When As substituting for Si at the (114)[1-10] symmetric tilt grain boundary in C11b WSi2 (substituting for Si 1.7 Å from the boundary plane, one solute atom per 0.82 nm²) is calculated with r²SCAN (remark: not checked against measurements), the energy of the segregated solute minus that of the solute on a substitutional site in bulk WSi$_2$ is -0.39 eV.